Calculated properties

[optB88-vdW//rev-vdW-DF2] decomposition of surface-bound Si2H6 to surface-bound SiH3SiH2 and H on Mo(110) with 10.7 coadsorbed O atoms per nm², 1.12 nm² cell (remark: the same calculation in rev-vdW-DF2 missed its lab check on clean surfaces' barriers; the layer rearranges into a lower form than its reference; the layer rearranges into a higher form than its reference, and a lower one may exist; an adsorbed state may be short-lived; the layer has a lower arrangement that the search missed; the barrier may be too low, as DFT didn't follow the whole path): activation barrier for the back reaction starting from separately adsorbed products = 1.25 eV